DFT results

With r2SCAN meta-GGA, we obtain for interstitial O at the Si-terminated CoSi2(111)/Si-terminated 3C-SiC(111) coincidence interface (solute coverage 1 atom per 1.10 nm², 9:13 coincidence cell, 13.9° rotation, SiC strained 1.5% and 1.5%) (remark: not checked against measurements; an idealized interface, with no sites tried inside the SiC) a free-surface segregation energy from an interstitial site in bulk CoSi2 (negative if bound) (solute on the CoSi2 fracture surface) of -1.58 eV.
Calculations on interstitial H at the coincidence interface of Si-terminated CoSi2(111) with Ta-terminated WC-type TaN(0001) (one solute atom per 0.86 nm², matched at 7:12 surface cells, rotated by 10.9°, TaN strained by -2.2% and -2.2%) with r2SCAN meta-GGA (remark: not checked against measurements; an idealized interface, with no sites tried inside the TaN; the conductor would break within itself first) yield a free-surface segregation energy from an interstitial site in bulk CoSi2 (negative if bound) (solute on the TaN fracture surface) of -2.34 eV.
With r2SCAN+rVV10, we obtain for interstitial H at the coincidence interface of Si-terminated CoSi2(111) with two sheets of graphene (1 solute atom/1.10 nm², supercell matching 3:7 surface cells, rotation θ = 10.9°, ε(graphene) = 0.1%, 0.1%) (remark: not checked against measurements; an idealized interface, with no sites tried inside the graphene) a free-surface segregation energy from an interstitial site in bulk CoSi2 (negative if bound) (solute on the CoSi2 fracture surface) of -1.39 eV.